Simulation summary

Mo(110) with no preadsorbed species, band of the W-F stretch of F bonded to W (one mode per cell) at the reacting site before the step WF5* → WF4* + F* (earlier: WF6 dissociates at its bond to F), lateral cell size 1.1 nm² by PBEsol (remark: not checked against measurements) => infrared intensity (per cell, field normal to the surface) 110 km/mol
4H-SiC, Au interstitial, 4H polytype, charge +2, spin 1/2, about Cs symmetry, nucleus: C with 4 Si at 1.86 to 1.89 Å, 2.85 Å from the atom with the most spin, mean of 2 alike by HSE06 => principal ¹³C hyperfine value (smallest in size) 5.86 MHz, principal ¹³C hyperfine value (middle in size) 6.11 MHz, principal ¹³C hyperfine value (largest in size) 20.9 MHz, core-polarization part of the isotropic ¹³C hyperfine coupling -5.44 MHz
a-InGaZnO4 (6.9 OH/nm²), band of the bend of OH bonded to two Zn (mixed with the bend of OH bonded to Al and In; bend of OH bonded to Ga; the higher in wavenumber of 2 such; one mode per cell) at the reacting site before the step O-AlCl2* + H2O → O-AlCl(OH)* + HCl (earlier: AlCl3 monomer binds at O-H and loses Cl as HCl), lateral cell size 1.2 nm² by r2SCAN+rVV10 (remark: not checked against measurements; one small patch, and a learned potential made the glass) => infrared intensity (per cell, field normal to the surface) 3.8 km/mol
amorphous indium gallium oxide with an atomic In:Ga ratio of 1:5, O atom (bonded to 3 Ga; 3.28 Å from the defect) at an O vacancy (charge 0; the missing O was bonded to 1 In and 2 Ga; nearest metals In at 1.8 Å, Ga at 1.8 Å, Ga at 3.0 Å, Ga at 3.1 Å and Ga at 3.5 Å) by r2SCAN (remark: not checked against measurements; a learned potential made the glass; with the core hole its sign may differ) => initial-state O 1s binding-energy shift (relative to its element's mean in the defect-free film) 0.01 eV, initial-state O 1s binding-energy shift (relative to the same atom without the defect) -0.05 eV